{"compound": "WS3", "space_group": "Pm-3m", "method": "PBEsol", "remark": "doubtful: it includes the strain energy of another functional's geometry", "energy relative to the P6/mmm structure [meV/atom]": 35.83}